Calculated properties

formula; system; theory; remark; log₁₀ of the net reaction rate per surface site (s⁻¹) at 150 °C, side reactions ignored; log₁₀ of the net reaction rate per surface site (s⁻¹) at 250 °C, side reactions ignored; log₁₀ of the net reaction rate per surface site (s⁻¹) at 350 °C, side reactions ignored
amorphous HfO2 with 6.7 OH per nm²; "reaction Hf(NEtMe)4 → HfC12H32N4(H)* (in which the surface's O-H bond parts, with what it took from the surface in brackets; Hf(NEtMe)4 = tetrakis(ethylmethylamido)hafnium) at a full inhibitor layer of butylphosphonic acid (bound by BuPO3H2 + OH* → PC4H10O3* + H2O; 3.3 per nm²), 1.19 nm² cell, gas at 10 Pa"; transition-state theory on r²SCAN+rVV10; "not checked against measurements; an unconfirmed saddle; one patch of a glass that a learned potential made; the product can fall back, so it assumes a further step that takes 1 s; with estimated vibrations"; -19.4; -19.2; -19.0